DFT results

triclinic BiSb7O14 (P1); HSE06; onset of strong absorption (10 per μm) 4.078 eV; reflectance at 589 nm 14.50 %; refractive index at 589 nm 2.230; extinction coefficient at 589 nm 0.000; refractive index at 193 nm 2.379; extinction coefficient at 193 nm 1.174
monoclinic CaH4O2Cl2 (C2/m); r2SCAN0; onset of strong absorption (10 per μm) 8.547 eV; reflectance at 589 nm 4.141 %; refractive index at 589 nm 1.511; extinction coefficient at 589 nm 0.000; refractive index at 193 nm 1.654; extinction coefficient at 193 nm 0.000
orthorhombic BiLaO2IBr (Imm2); TASK; onset of strong absorption (10 per μm) 4.309 eV; reflectance at 589 nm 13.92 %; refractive index at 589 nm 2.190; extinction coefficient at 589 nm 0.000; refractive index at 193 nm 2.435; extinction coefficient at 193 nm 1.585
monoclinic NbTa3Sc4O16 (C2); r²SCAN; onset of strong absorption (10 per μm) 4.434 eV; reflectance at 589 nm 15.44 %; refractive index at 589 nm 2.294; extinction coefficient at 589 nm 0.000; refractive index at 193 nm 2.342; extinction coefficient at 193 nm 1.613